compound; system; method; remark; d(O–Si) [Å]; length of the O-Hf bond to the adsorbed species [Å]
dried amorphous SiO2, with strained, exposed Si and 1.4 free OH per nm²; "surface O atom (bonded to Si, and to Hf of the adsorbate; 0.8 Å below the adsorbate-free surface's top heavy atom) beside reacted HfCl4 (split into Cl3Hf (on O) and Cl (on Si)), coverage 0.69 per nm²"; r²SCAN+rVV10; "one small patch, and a learned potential made the glass; the surface is metastable, as it has a lower form; other products may be lower"; 1.63; 1.90